Relaxed structures from a DFT study of these cases:
- a regular Si-Si bond with added 2 H near the interface of SiO2 on relaxed Si0.25Ge0.75(001)
- a regular Si-Si bond near the interface of SiO2 on relaxed Si0.25Ge0.75(001)

They can include metastable forms and reference structures, such as a clean host or a free molecule. Learned potentials proposed many of the starting structures, and made any amorphous part.

A periodic cell (Ge70H6O72Si66, charge -2), relaxed in r2SCAN:
214
Lattice="11.2212 0 0 0 11.2212 0 0.0683 0.5976 30.4881" pbc="T T T"
O 10.504 5.526 0.028
O 11.154 0.345 0.344
O 3.537 11.13 0.399
Ge 6.647 1.101 0.496
Ge 1.598 7.386 0.484
H 8.54 8.13 0.457
O 5.239 9.224 0.477
H 5.48 5.7 0.646
Si 4.471 4.598 0.682
Si 7.539 7.067 0.669
Si 0.996 1.494 0.836
Si 10.086 10.401 0.796
Si 9.643 4.466 0.92
Si 5.857 8.322 1.72
Si 2.763 0.365 1.814
Ge 5.622 2.883 1.877
Ge 2.749 5.74 1.893
Ge 0.075 8.66 1.944
Ge 8.322 0.14 2.027
Ge 11.039 3.006 2.121
Ge 8.418 5.765 2.378
Ge 4.255 7.196 3.222
Ge 4.162 1.582 3.333
Ge 7.012 9.778 3.331
Ge 1.576 10.023 3.294
Ge 1.38 4.37 3.408
Ge 9.671 1.572 3.51
Ge 6.96 4.225 3.496
Ge 9.926 7.284 3.495
Ge 0.026 0.134 4.74
Si 2.92 8.605 4.706
Ge 5.596 11.311 4.686
Si 2.822 2.994 4.755
Ge 5.545 5.745 4.765
Si 8.468 8.61 4.828
Si 8.394 2.968 4.935
Ge 0.043 5.786 4.857
Ge 1.431 1.586 6.135
Ge 1.505 7.233 6.142
Ge 7.048 7.156 6.136
Si 4.235 9.957 6.135
Ge 6.989 1.504 6.179
Si 4.169 4.36 6.166
Si 9.828 4.367 6.206
Si 9.844 9.982 6.166
Ge 5.644 8.604 7.521
Ge 2.844 11.354 7.538
Ge 8.473 0.152 7.559
Ge 0.024 2.99 7.558
Ge 5.581 2.962 7.557
Ge 2.848 5.785 7.566
Ge 8.441 5.754 7.587
Ge 0.025 8.599 7.56
Ge 4.194 1.572 9.01
Ge 9.844 1.581 8.993
Ge 7.041 4.328 9.002
Ge 1.44 4.372 8.995
Ge 4.247 7.205 8.982
Ge 9.825 7.197 9.006
Ge 1.452 9.965 9.012
Ge 7.06 9.971 8.979
Si 2.844 3.003 10.397
Si 8.475 2.973 10.386
Ge 5.621 5.759 10.39
Ge 11.22 5.754 10.404
Si 2.871 8.591 10.392
Si 8.437 8.605 10.388
Ge 0.038 11.385 10.411
Ge 5.645 11.386 10.401
Si 9.828 9.965 11.736
Ge 1.464 1.621 11.799
Ge 7.086 1.605 11.801
Si 9.819 4.346 11.776
Si 4.222 4.365 11.774
Ge 1.468 7.164 11.758
Ge 7.041 7.194 11.771
Si 4.239 9.975 11.755
Ge 11.194 8.55 13.093
Ge 2.921 11.409 13.142
Ge 11.249 3.03 13.211
Ge 5.672 3.072 13.176
Ge 2.842 5.72 13.208
Ge 8.43 5.737 13.155
Ge 5.598 8.589 13.186
Ge 8.507 11.378 13.18
Ge 1.403 9.976 14.422
Ge 4.35 1.615 14.589
Ge 9.86 1.62 14.64
Ge 9.85 7.095 14.57
Ge 4.15 7.205 14.639
Ge 7.108 9.929 14.581
Ge 1.461 4.349 14.732
Ge 7.003 4.476 14.712
Si 8.532 8.53 15.938
Si 2.666 8.607 15.927
Si 8.437 3.034 15.991
Ge 0.095 11.357 15.971
Ge 5.783 11.379 15.999
Si 2.898 2.883 16.054
Ge 0.039 5.836 16.148
Ge 5.58 5.949 16.153
Ge 3.79 10.382 17.03
Si 2.06 0.868 17.135
Si 10.327 9.507 17.11
Si 7.235 1.557 17.34
Si 0.842 7.849 17.271
Si 4.276 4.315 17.38
Si 7.074 7.42 17.444
Ge 9.915 4.222 17.493
H 10.917 3.185 18.029
O 8.452 0.938 18.308
O 7.735 6.306 18.433
Si 5.568 2.687 18.516
O 3.323 5.107 18.526
O 6.53 8.586 18.498
H 3.987 10.031 18.505
O 9.899 9.936 18.657
O 1.887 0.82 18.807
O 1.053 7.733 18.933
O 4.399 1.629 19.009
Si 8.899 5.524 19.232
Si 9.04 11.1 19.371
Si 2.956 1.607 19.729
O 0.913 5.24 19.688
Si 2.406 4.645 19.774
O 9.962 6.631 19.797
O 2.301 3.063 19.882
O 6.257 3.213 19.896
Si 0.343 6.729 19.981
Si 6.696 9.195 19.983
O 7.747 10.414 20.084
O 10.024 0.628 20.449
O 8.187 4.855 20.547
O 5.252 9.725 20.536
Si 6.735 4.284 20.978
O 7.177 8.039 21.041
O 5.614 5.449 21.058
O 3.201 1.013 21.203
O 3.006 5.14 21.186
O 4.002 7.527 21.281
O 0.677 7.176 21.5
Si 4.251 5.991 21.714
Si 4.449 9.006 21.751
Si 10.583 11.459 21.92
O 10.06 9.943 22.131
O 3.144 9.83 22.207
O 0.965 11.438 22.206
O 6.843 3.501 22.381
Si 2.576 11.344 22.38
Si 6.952 8.008 22.644
O 9.917 1.237 22.998
O 5.549 8.793 22.955
Si 0.519 6.924 23.08
O 6.905 6.493 23.194
O 4.249 5.844 23.329
O 11.038 5.51 23.417
O 8.163 8.693 23.425
Si 9.686 9.168 23.485
O 10.774 8.026 23.741
O 3.114 0.63 23.823
O 1.95 7.011 23.813
Si 6.574 3.043 23.896
O 5.178 2.256 24.067
O 9.751 3.494 24.236
O 7.696 1.955 24.311
Si 9.31 1.965 24.299
Si 3.209 6.277 24.493
Si 10.115 4.992 24.639
Si 7.184 5.92 24.688
O 9.722 10.158 24.721
O 6.62 4.4 24.803
Si 4.099 1.367 24.88
O 8.788 5.888 24.864
O 2.757 4.949 25.284
O 3.914 7.319 25.501
O 9.829 1.291 25.681
O 3.19 2.392 25.727
O 6.51 6.941 25.761
O 4.814 11.565 25.934
O 10.926 5.005 26.023
Si 10.263 10.979 25.961
O 0.655 10.875 26.073
Si 3.2 3.858 26.385
Si 5.175 7.547 26.49
O 5.23 9.127 26.859
O 4.645 4.228 27.003
Si 4.534 10.562 27.199
O 9.618 10.322 27.289
O 2.924 10.426 27.302
Si 1.459 11.044 27.476
O 2.172 3.854 27.607
Si 10.671 5.008 27.615
O 1.384 1.377 27.865
O 9.142 5.438 27.949
O 4.977 6.701 27.856
O 10.951 3.518 28.22
O 0.491 6.103 28.216
Si 5.147 5.13 28.251
Si 1.21 2.871 28.435
O 6.695 4.731 28.477
Si 10.319 9.781 28.647
O 0.675 10.19 28.602
O 5.035 11.12 28.646
O 10.295 8.183 28.842
Si 8.02 5.386 29.127
Si 0.122 7.081 29.467
O 4.272 4.825 29.574
H 7.386 2.227 29.717
O 7.59 6.846 29.697
O 9.543 10.517 29.839
O 1.617 2.869 29.985
O 8.61 4.451 30.326
Si 5.064 11.281 30.296
H 2.724 8.945 30.434

A periodic cell (Ge70H6O72Si66, charge -1, net moment 1 μB), relaxed in r2SCAN:
214
Lattice="11.2212 0 0 0 11.2212 0 0.0683 0.5976 30.4881" pbc="T T T"
O 10.528 5.536 0.045
O 11.174 0.347 0.361
O 3.554 11.141 0.414
Ge 6.66 1.119 0.492
Ge 1.615 7.398 0.477
H 8.556 8.147 0.48
O 5.259 9.243 0.481
Si 4.484 4.613 0.681
H 5.499 5.709 0.654
Si 7.555 7.082 0.682
Si 1.011 1.504 0.839
Si 10.097 10.409 0.796
Si 9.655 4.477 0.922
Si 5.868 8.344 1.726
Si 2.777 0.373 1.825
Ge 5.63 2.892 1.882
Ge 2.763 5.756 1.891
Ge 0.085 8.662 1.944
Ge 8.333 0.158 2.025
Ge 11.053 3.017 2.124
Ge 8.432 5.773 2.385
Ge 4.265 7.21 3.224
Ge 4.18 1.587 3.343
Ge 7.029 9.799 3.335
Ge 1.58 10.027 3.298
Ge 1.398 4.383 3.404
Ge 9.685 1.583 3.51
Ge 6.971 4.235 3.495
Ge 9.94 7.289 3.498
Ge 0.032 0.138 4.741
Si 2.923 8.611 4.71
Ge 5.603 11.311 4.701
Si 2.831 2.997 4.76
Ge 5.551 5.752 4.763
Si 8.481 8.616 4.831
Si 8.402 2.975 4.932
Ge 0.052 5.791 4.862
Ge 1.436 1.589 6.136
Ge 1.513 7.236 6.149
Ge 7.056 7.161 6.133
Si 4.234 9.959 6.141
Ge 7.002 1.512 6.179
Si 4.179 4.365 6.168
Si 9.833 4.374 6.206
Si 9.856 9.986 6.172
Ge 5.641 8.597 7.528
Ge 2.846 11.36 7.54
Ge 8.474 0.149 7.567
Ge 0.023 2.986 7.56
Ge 5.59 2.964 7.556
Ge 2.85 5.78 7.574
Ge 8.445 5.76 7.584
Ge 0.034 8.601 7.562
Ge 4.201 1.574 9.006
Ge 9.847 1.58 8.998
Ge 7.046 4.331 8.998
Ge 1.44 4.367 8.996
Ge 4.246 7.202 8.987
Ge 9.831 7.197 9.001
Ge 1.457 9.969 9.011
Ge 7.059 9.967 8.981
Si 2.844 2.998 10.394
Si 8.475 2.971 10.386
Ge 11.219 5.747 10.402
Ge 5.62 5.755 10.39
Si 2.868 8.588 10.393
Si 8.438 8.599 10.386
Ge 0.034 11.381 10.416
Ge 5.643 11.381 10.4
Si 9.819 9.962 11.738
Ge 1.467 1.616 11.8
Ge 7.086 1.601 11.794
Si 9.822 4.337 11.777
Si 4.217 4.364 11.771
Ge 1.461 7.159 11.758
Ge 7.041 7.19 11.77
Si 4.242 9.969 11.756
Ge 8.43 5.731 13.15
Ge 11.189 8.545 13.09
Ge 2.916 11.396 13.147
Ge 11.247 3.018 13.215
Ge 5.665 3.062 13.168
Ge 2.834 5.715 13.206
Ge 5.595 8.579 13.187
Ge 8.497 11.37 13.182
Ge 1.398 9.965 14.42
Ge 4.346 1.61 14.585
Ge 9.852 1.608 14.637
Ge 9.844 7.09 14.563
Ge 4.146 7.194 14.636
Ge 7.098 9.923 14.58
Ge 1.455 4.344 14.731
Ge 7.002 4.469 14.696
Si 8.52 8.525 15.935
Si 2.666 8.599 15.922
Si 8.433 3.027 15.987
Ge 0.09 11.349 15.963
Ge 5.77 11.371 15.997
Si 2.891 2.876 16.051
Ge 11.252 5.825 16.144
Ge 5.574 5.933 16.148
Ge 3.782 10.373 17.031
Si 2.052 0.861 17.132
Si 10.319 9.505 17.108
Si 7.225 1.553 17.336
Si 0.841 7.84 17.266
Si 4.272 4.305 17.381
Si 7.068 7.402 17.441
Ge 9.91 4.213 17.491
H 10.921 3.172 17.999
O 8.439 0.914 18.287
O 7.737 6.286 18.416
Si 5.561 2.677 18.529
O 3.316 5.094 18.516
O 6.514 8.564 18.487
H 3.982 10.018 18.502
O 9.893 9.929 18.652
O 1.878 0.81 18.799
O 1.043 7.721 18.923
O 4.387 1.617 18.998
Si 8.894 5.512 19.233
Si 9.026 11.089 19.368
Si 2.946 1.597 19.728
O 0.908 5.231 19.673
Si 2.399 4.636 19.77
O 9.957 6.622 19.785
O 2.293 3.053 19.866
O 6.246 3.2 19.907
Si 0.338 6.717 19.979
Si 6.678 9.178 19.976
O 7.728 10.4 20.064
O 10.005 0.623 20.442
O 8.178 4.844 20.541
O 5.234 9.71 20.521
Si 6.726 4.278 20.985
O 7.167 8.029 21.033
O 5.605 5.444 21.052
O 3.194 1.006 21.199
O 3.002 5.13 21.178
O 3.987 7.52 21.278
O 0.674 7.162 21.494
Si 4.242 5.985 21.713
Si 4.434 8.999 21.747
Si 10.571 11.459 21.917
O 10.053 9.942 22.125
O 3.133 9.827 22.204
O 0.955 11.443 22.197
O 6.84 3.501 22.387
Si 2.565 11.342 22.381
Si 6.945 8.006 22.64
O 5.54 8.79 22.945
O 9.902 1.236 22.992
Si 0.516 6.917 23.078
O 6.899 6.492 23.192
O 4.242 5.838 23.326
O 11.039 5.502 23.419
O 8.155 8.697 23.416
Si 9.68 9.164 23.479
O 10.764 8.018 23.727
O 3.105 0.631 23.821
O 1.947 7.011 23.809
Si 6.568 3.044 23.904
O 5.171 2.258 24.066
O 9.752 3.49 24.243
O 7.691 1.957 24.319
Si 9.304 1.962 24.301
Si 3.208 6.282 24.492
Si 10.113 4.989 24.64
Si 7.181 5.921 24.687
O 9.728 10.147 24.721
O 6.612 4.403 24.806
Si 4.091 1.369 24.878
O 8.785 5.886 24.862
O 2.763 4.96 25.295
O 3.917 7.332 25.49
O 9.828 1.283 25.678
O 3.185 2.396 25.727
O 6.511 6.947 25.76
O 4.807 11.569 25.934
O 10.923 5.01 26.028
Si 10.265 10.973 25.959
O 0.657 10.873 26.079
Si 3.202 3.861 26.388
Si 5.175 7.556 26.484
O 5.229 9.133 26.865
O 4.649 4.221 27.013
Si 4.535 10.57 27.201
O 9.62 10.319 27.29
O 2.927 10.438 27.322
Si 1.458 11.051 27.482
O 2.175 3.86 27.611
Si 10.674 5.02 27.618
O 4.971 6.705 27.849
O 1.373 1.384 27.872
O 9.149 5.459 27.962
O 10.953 3.533 28.235
Si 5.149 5.138 28.249
O 0.496 6.116 28.218
Si 1.21 2.879 28.437
O 6.698 4.75 28.489
Si 10.321 9.788 28.649
O 0.676 10.195 28.61
O 5.045 11.132 28.649
O 10.296 8.192 28.865
Si 8.024 5.405 29.134
Si 0.129 7.089 29.468
O 4.279 4.839 29.58
H 7.403 2.258 29.724
O 7.596 6.865 29.714
O 9.548 10.532 29.842
O 1.627 2.876 29.989
O 8.615 4.471 30.336
Si 5.075 11.296 30.293
H 2.742 8.965 30.443

A periodic cell (Ge70H6O72Si66), relaxed in r2SCAN:
214
Lattice="11.2212 0 0 0 11.2212 0 0.0683 0.5976 30.4881" pbc="T T T"
H 2.706 8.443 0.018
O 10.608 5.591 0.11
O 11.085 0.249 0.419
O 3.586 11.155 0.42
Ge 6.694 1.168 0.497
Ge 1.68 7.418 0.497
O 5.372 9.325 0.466
H 2.962 3.005 0.691
Si 3.987 4.073 0.698
H 5.824 5.659 0.741
Si 6.984 6.593 0.739
Si 0.934 1.43 0.775
Si 9.691 4.508 0.902
Si 10.047 10.293 0.87
Si 5.934 8.443 1.732
Si 2.762 0.385 1.798
Ge 5.674 2.913 1.921
Ge 2.856 5.801 1.91
Ge 8.335 0.175 2.045
Ge 0.115 8.616 1.992
Ge 11.087 3.024 2.089
Ge 8.431 5.774 2.37
Ge 4.335 7.245 3.232
Ge 4.188 1.578 3.342
Ge 1.6 10.029 3.306
Ge 1.425 4.411 3.382
Ge 7.044 9.852 3.372
Ge 9.723 1.6 3.496
Ge 7.008 4.231 3.529
Ge 9.922 7.277 3.501
Ge 0.044 0.137 4.739
Si 2.938 8.606 4.713
Ge 5.575 11.306 4.734
Si 2.836 3 4.756
Ge 5.576 5.752 4.776
Si 8.486 8.62 4.846
Si 8.421 2.95 4.943
Ge 0.036 5.769 4.856
Ge 1.441 1.591 6.134
Ge 1.507 7.225 6.136
Ge 7.065 7.165 6.148
Ge 7.005 1.503 6.187
Si 4.186 4.364 6.166
Si 9.832 4.365 6.218
Si 4.223 9.949 6.167
Si 9.868 9.99 6.179
Ge 5.635 8.585 7.55
Ge 2.841 11.368 7.548
Ge 0.024 2.973 7.571
Ge 5.596 2.966 7.554
Ge 2.842 5.771 7.573
Ge 8.45 5.76 7.592
Ge 0.044 8.597 7.56
Ge 8.471 11.357 7.582
Ge 4.207 1.576 9.004
Ge 9.845 1.574 9.006
Ge 7.045 4.334 9
Ge 1.438 4.36 8.998
Ge 4.234 7.191 8.993
Ge 9.838 7.197 9.001
Ge 1.454 9.973 9.012
Ge 7.057 9.956 8.995
Si 2.845 2.994 10.394
Si 8.471 2.971 10.39
Ge 11.218 5.739 10.403
Ge 5.613 5.75 10.395
Si 2.86 8.584 10.398
Si 8.44 8.59 10.39
Ge 0.025 11.373 10.426
Ge 5.64 11.377 10.402
Si 9.807 9.959 11.747
Ge 1.467 1.613 11.8
Ge 7.083 1.598 11.792
Si 9.823 4.33 11.783
Si 4.21 4.363 11.773
Ge 1.452 7.155 11.76
Ge 7.037 7.183 11.772
Si 4.242 9.964 11.76
Ge 8.426 5.725 13.15
Ge 11.182 8.542 13.092
Ge 11.245 3.009 13.221
Ge 5.656 3.052 13.164
Ge 2.824 5.714 13.207
Ge 5.592 8.573 13.189
Ge 2.909 11.389 13.154
Ge 8.484 11.366 13.188
Ge 1.392 9.96 14.418
Ge 4.341 1.608 14.585
Ge 9.843 1.602 14.638
Ge 9.837 7.089 14.558
Ge 4.141 7.187 14.633
Ge 7.085 9.921 14.581
Ge 1.449 4.342 14.734
Ge 6.998 4.46 14.686
Si 8.51 8.53 15.932
Si 2.666 8.598 15.914
Si 8.429 3.02 15.992
Ge 0.085 11.348 15.956
Ge 5.757 11.365 16.001
Si 2.887 2.875 16.055
Ge 11.242 5.818 16.14
Ge 5.562 5.92 16.143
Ge 3.77 10.37 17.034
Si 2.042 0.861 17.13
Si 10.311 9.513 17.111
Si 7.214 1.549 17.341
Si 0.839 7.838 17.253
Si 4.267 4.304 17.398
Si 7.057 7.391 17.422
Ge 9.903 4.211 17.495
H 10.923 3.168 17.978
O 8.415 0.895 18.288
O 7.738 6.279 18.387
O 3.298 5.085 18.518
O 6.484 8.552 18.452
H 3.97 10.014 18.503
Si 5.556 2.672 18.551
O 9.895 9.937 18.654
O 1.863 0.808 18.791
O 1.038 7.72 18.902
O 4.366 1.623 18.99
Si 8.886 5.52 19.23
Si 9.007 11.078 19.382
Si 2.927 1.596 19.728
O 0.89 5.241 19.672
Si 2.377 4.634 19.776
O 9.948 6.637 19.764
O 2.266 3.05 19.858
O 6.262 3.163 19.926
Si 0.328 6.732 19.973
Si 6.647 9.152 19.951
O 7.709 10.364 20.049
O 9.966 0.619 20.466
O 8.162 4.858 20.528
O 5.205 9.688 20.493
Si 6.729 4.261 20.997
O 7.126 7.984 20.989
O 5.571 5.39 21.058
O 3.188 1.001 21.191
O 2.973 5.124 21.184
O 3.981 7.5 21.289
O 0.664 7.21 21.474
Si 4.222 5.963 21.728
Si 4.422 8.989 21.74
Si 10.559 11.476 21.941
O 3.131 9.828 22.207
O 10.024 9.975 22.179
O 0.949 11.438 22.177
O 6.906 3.493 22.395
Si 2.557 11.342 22.379
Si 6.923 7.966 22.601
O 5.546 8.791 22.921
O 9.936 1.272 23.025
Si 0.504 6.942 23.057
O 6.845 6.456 23.159
O 10.987 5.531 23.332
O 4.213 5.814 23.339
O 8.16 8.609 23.359
Si 9.649 9.15 23.503
O 10.784 8.05 23.743
O 3.086 0.653 23.816
O 1.932 7.002 23.793
Si 6.601 3.033 23.907
O 5.244 2.171 24.004
O 7.773 2.032 24.384
Si 9.384 1.973 24.371
O 9.933 3.469 24.4
Si 3.2 6.315 24.502
Si 10.139 5.034 24.618
Si 7.14 5.903 24.659
Si 4.108 1.386 24.844
O 6.54 4.398 24.799
O 8.743 5.823 24.806
O 9.571 10.079 24.789
O 2.774 5.044 25.386
O 3.926 7.407 25.444
O 9.879 1.212 25.713
O 3.267 2.491 25.651
O 6.506 6.957 25.728
O 4.764 11.591 25.936
O 10.988 5.284 25.963
Si 10.211 10.879 25.997
O 0.597 10.64 26.076
Si 3.259 3.902 26.412
Si 5.182 7.603 26.447
O 5.25 9.176 26.844
O 4.694 4.264 27.061
Si 4.516 10.586 27.195
O 2.909 10.402 27.34
O 9.573 10.313 27.376
Si 1.42 10.986 27.436
Si 10.739 5.098 27.541
O 1.313 1.36 27.606
O 2.237 3.799 27.636
O 4.975 6.774 27.825
O 9.231 5.576 27.918
O 10.933 3.538 27.977
Si 1.14 2.814 28.266
Si 5.201 5.226 28.259
O 0.61 6.042 28.29
O 6.766 4.881 28.465
O 5.033 11.171 28.636
Si 10.319 9.748 28.696
O 0.641 10.283 28.674
O 10.42 8.146 28.798
Si 8.112 5.513 29.082
Si 0.224 7.074 29.483
O 4.377 4.974 29.612
O 7.744 6.982 29.72
H 7.468 2.343 29.763
O 1.403 2.693 29.837
O 9.491 10.299 29.965
O 8.689 4.538 30.265
Si 5.106 11.357 30.269

A periodic cell (Ge70H6O72Si66, charge +1, net moment 1 μB), relaxed in r2SCAN:
214
Lattice="11.2212 0 0 0 11.2212 0 0.0683 0.5976 30.4881" pbc="T T T"
O 10.551 5.559 0.055
O 11.19 0.358 0.382
Ge 1.622 7.417 0.441
O 3.566 11.149 0.428
Ge 6.665 1.137 0.47
H 8.575 8.165 0.49
O 5.28 9.261 0.474
Si 4.493 4.633 0.663
H 5.516 5.72 0.656
Si 7.574 7.098 0.673
Si 1.022 1.526 0.831
Si 10.103 10.422 0.781
Si 9.665 4.493 0.898
Si 5.876 8.367 1.72
Si 2.788 0.381 1.828
Ge 5.634 2.905 1.874
Ge 2.767 5.779 1.869
Ge 0.092 8.664 1.931
Ge 8.337 0.183 2.011
Ge 11.057 3.038 2.124
Ge 8.441 5.78 2.379
Ge 4.264 7.226 3.205
Ge 4.193 1.599 3.338
Ge 7.042 9.827 3.323
Ge 1.576 10.033 3.286
Ge 1.408 4.408 3.382
Ge 9.688 1.6 3.493
Ge 6.977 4.247 3.477
Ge 9.945 7.298 3.481
Ge 0.034 0.147 4.735
Ge 5.605 0.098 4.709
Si 2.922 8.618 4.707
Si 2.835 3.009 4.759
Ge 5.553 5.772 4.752
Si 8.486 8.629 4.83
Si 8.4 2.986 4.927
Ge 0.054 5.802 4.861
Ge 1.435 1.599 6.123
Ge 1.515 7.245 6.143
Ge 7.058 7.175 6.12
Si 4.229 9.968 6.133
Ge 7.006 1.523 6.173
Si 4.186 4.378 6.155
Si 9.831 4.388 6.192
Si 9.862 9.997 6.166
Ge 2.844 0.154 7.541
Ge 5.632 8.597 7.538
Ge 8.47 0.149 7.577
Ge 0.018 2.989 7.564
Ge 5.589 2.977 7.557
Ge 2.849 5.783 7.583
Ge 8.44 5.773 7.583
Ge 0.038 8.611 7.567
Ge 4.202 1.583 8.998
Ge 9.844 1.586 8.996
Ge 7.044 4.343 8.99
Ge 1.436 4.369 8.99
Ge 4.238 7.206 8.988
Ge 9.831 7.205 8.991
Ge 1.457 9.983 9.004
Ge 7.053 9.969 8.981
Si 2.839 3 10.399
Si 8.467 2.977 10.393
Ge 11.215 5.749 10.405
Ge 5.615 5.761 10.401
Si 2.858 8.592 10.403
Si 8.434 8.6 10.39
Ge 0.027 11.385 10.427
Ge 5.637 11.385 10.406
Si 9.805 9.968 11.74
Ge 1.463 1.619 11.802
Ge 7.08 1.605 11.792
Si 9.821 4.337 11.779
Si 4.207 4.371 11.77
Ge 1.45 7.161 11.76
Ge 7.036 7.194 11.773
Si 4.239 9.969 11.759
Ge 11.178 8.548 13.098
Ge 11.239 3.015 13.227
Ge 5.653 3.059 13.171
Ge 2.821 5.718 13.215
Ge 8.425 5.732 13.152
Ge 5.587 8.579 13.198
Ge 2.906 11.393 13.16
Ge 8.483 11.37 13.193
Ge 1.391 9.963 14.422
Ge 4.337 1.611 14.585
Ge 9.842 1.604 14.643
Ge 9.835 7.09 14.562
Ge 4.139 7.191 14.64
Ge 7.085 9.924 14.585
Ge 1.444 4.345 14.739
Ge 6.998 4.47 14.687
Si 8.504 8.526 15.937
Si 2.663 8.6 15.922
Si 8.428 3.029 15.991
Ge 0.083 11.347 15.962
Ge 5.754 11.37 16.002
Si 2.882 2.874 16.054
Ge 11.238 5.819 16.15
Ge 5.564 5.925 16.151
Ge 3.772 10.371 17.039
Si 2.042 0.861 17.137
Si 10.308 9.507 17.111
Si 7.214 1.556 17.338
Si 0.837 7.838 17.266
Si 4.264 4.302 17.389
Si 7.058 7.392 17.446
Ge 9.903 4.207 17.504
H 10.926 3.159 17.967
O 8.429 0.895 18.255
O 7.74 6.268 18.392
Si 5.551 2.672 18.55
O 3.301 5.094 18.5
O 6.495 8.55 18.477
H 3.981 10.011 18.505
O 9.879 9.924 18.646
O 1.867 0.805 18.793
O 1.033 7.719 18.912
O 4.371 1.613 18.988
Si 8.886 5.512 19.244
Si 9.008 11.085 19.365
Si 2.931 1.596 19.731
O 0.897 5.234 19.655
O 2.279 3.054 19.835
Si 2.387 4.637 19.765
O 9.951 6.628 19.767
O 6.242 3.196 19.914
Si 0.331 6.718 19.98
Si 6.656 9.173 19.971
O 7.7 10.401 20.036
O 9.985 0.626 20.428
O 8.166 4.845 20.54
O 5.209 9.703 20.503
Si 6.713 4.283 20.997
O 5.593 5.448 21.039
O 7.156 8.03 21.025
O 3.181 1.013 21.198
O 2.996 5.125 21.166
O 3.967 7.52 21.269
O 0.671 7.162 21.488
Si 4.23 5.989 21.709
Si 4.413 9 21.741
Si 10.552 11.466 21.91
O 10.035 9.948 22.11
O 3.115 9.833 22.194
O 0.938 11.454 22.182
O 6.828 3.51 22.394
Si 2.546 11.347 22.381
Si 6.933 8.013 22.637
O 5.525 8.795 22.931
O 9.877 1.243 22.978
Si 0.51 6.923 23.076
O 6.891 6.498 23.188
O 4.231 5.84 23.319
O 11.036 5.507 23.412
O 8.141 8.711 23.409
Si 9.668 9.171 23.469
O 10.752 8.023 23.712
O 3.089 0.639 23.818
O 1.941 7.021 23.804
Si 6.555 3.053 23.913
O 5.152 2.275 24.068
O 9.735 3.498 24.225
O 7.675 1.963 24.324
Si 9.288 1.97 24.29
Si 3.202 6.293 24.487
Si 10.104 4.993 24.627
Si 7.177 5.931 24.684
O 9.733 10.154 24.712
O 6.605 4.415 24.811
Si 4.075 1.379 24.872
O 8.782 5.895 24.859
O 2.76 4.973 25.296
O 3.915 7.345 25.48
O 9.825 1.295 25.666
O 3.166 2.4 25.73
O 6.51 6.958 25.759
Si 10.262 10.987 25.946
O 4.793 11.579 25.927
O 10.916 5.001 26.018
O 0.655 10.89 26.083
Si 3.196 3.868 26.38
Si 5.171 7.568 26.474
O 5.224 9.143 26.869
O 4.645 4.218 27.011
Si 4.53 10.579 27.19
O 9.614 10.334 27.282
O 2.924 10.45 27.34
Si 1.455 11.064 27.483
O 2.173 3.875 27.611
Si 10.672 5.028 27.603
O 4.965 6.714 27.842
O 1.366 1.393 27.895
O 9.152 5.481 27.961
Si 5.144 5.148 28.231
O 0.492 6.132 28.203
O 10.952 3.554 28.252
Si 1.21 2.896 28.433
O 6.693 4.765 28.494
Si 10.315 9.805 28.634
O 0.671 10.204 28.614
O 5.047 11.148 28.643
O 10.282 8.21 28.876
Si 8.021 5.423 29.118
Si 0.124 7.105 29.445
O 4.282 4.852 29.577
H 7.415 2.297 29.718
O 7.6 6.882 29.718
O 9.548 10.551 29.838
O 1.631 2.899 29.992
O 8.617 4.493 30.33
Si 5.078 11.309 30.274
H 2.753 8.996 30.442
